## RhTa5 (Cmmm, orthorhombic)
PET-MAD-S 1.6 (machine-learned potential) results
minimum optical phonon frequency ω_min at the Γ point (imaginary modes negative): 84.82 1/cm

## Cs4Rb2SbBi (P-6m2, hexagonal)
Hartree-Fock results
calculated width of the largest electronic gap close to EF: 4.709 eV
calculated highest occupied to lowest unoccupied eigenvalue gap: 4.709 eV

## Ga3Pt4Y2Si (C222, orthorhombic), In-for-Ga substitution (4-fold site), 1 in 9
PBEsol results
remark: doubtful: it relaxed to a cell whose proportions differ from the given one's by over 8%
electronic density of states near the Fermi level (within about 0.4 eV): 0.439 states/eV per atom

## GaAgMgBa (R3m, rhombohedral)
PET-OMat-S (machine-learned potential) results
bulk elastic modulus: 34 GPa